Computed values

CuPt-ordered In0.5Ga0.5Sb, ε_[11-20] = +2%, uniaxial / PET-OMat-S (machine-learned potential) (remark: without LO-TO splitting) / ω_max(Γ) 191 1/cm
ordered Mg0.5Zn0.5O in P3m1 / DFT (PBEsol) / low-frequency dielectric constant 7.7